We ran r2SCAN on RbAsF4 (P21) and found that its quadrupole coupling size (As) is 177 MHz and its highest NQR line (As) is 89.1 MHz.

When BaAg3Ga2 (Cmcm) is calculated with r2SCAN, the quadrupole coupling size (Ga) is 13.9 MHz and the highest NQR line (Ga) is 7.56 MHz.